Calculated properties

According to GGA-PBEsol, Bi6GeTe3Se2 (C2/m, No. 12) has a lowest optical phonon frequency at Γ (imaginary shown as negative) of 27.90 cm^-1.
At the r²SCAN level, KNaBeGeCl6 (R3, No. 146) (+1% biaxial strain parallel to (0001)) shows a calculated band gap Eg of 4.63 eV.
According to PBEsol+D3(BJ), K2LiGaF6 (Fm-3m) (at 2.5 GPa) has a conduction-band effective mass of 0.66 m_0.
At the SG4 level, WIr2Co (Cmcm, No. 63) shows a N(E) within ~0.2 eV of EF of 0.829 states/eV per atom.
According to GGA-PBEsol, Rb2H4AsPO8 (C2) has a formation enthalpy of -1.70 eV per atom.
At the r²SCAN level, BaSrCa2As2O (I4mm) shows an elastic constant C33 of 86.77 GPa, an elastic constant C44 of 30.18 GPa, a Poisson's ratio from the Hill-averaged bulk and shear moduli of 0.214, a longitudinal acoustic velocity (polycrystalline average) of 4.860 km s⁻¹, a vt (polycrystal) of 2.930 km s⁻¹ and a θD from the mean sound velocity of 326.0 K.
At the SevenNet-l3i5 (machine-learned potential) level, ZnIrCl6 (R-3, No. 148) shows a formation enthalpy of -0.64 eV per atom.
At the HISS level, CaGaAsO (P63mc) shows a cell volume per atom of 18.8 Å3/atom.